Al_Si substitution at a Si dangling-bond site with two N and one O neighbours, near the Si4O5N2/Si(001) interface, within non-crystalline Si4O5N2, 4.1 Å from interface no. 1; HISS (remark: one site in one model; a hybrid's energy for a metal is a doubtful reference; not checked against measurements); passivation reaction energy (negative if exothermic) exchanging atoms with fcc Al and Si (Fermi level at mid-gap of Si) -1.60 eV